formula; case; method; remark; result
a free-standing (001) film of 6 cation layers cut from antipolar orthorhombic (Pbca) HfO2; indexed on a 10.0 × 5.2 × 5.0 Å cell, with 2 × (O replaced by NH) on each face per 52 Å² cell; LDA on r²SCAN+rVV10 geometries; "not checked against measurements; sensitive to the arrangement of H"; magnitude of the difference between its faces' vacuum levels 0.00 eV
unsupported 5-cation-layer ZrO2 (111) slab cleaved from the centrosymmetric orthorhombic Pbcn phase; H2O adsorbed on both surfaces at 2 per 48 Å² each, indexed to lattice parameters 5.0, 5.6 and 5.2 Å; r²SCAN+rVV10; "not checked against measurements; the Pbcn crystal isn't quite a minimum; it may have no barrier to the lower form; sensitive to the arrangement of H; only metastable"; "magnitude of the difference between its faces' vacuum levels 0.00 eV; change in ionisation energy from the bare film (from the bulk band edge, mean of both faces) 0.08 eV"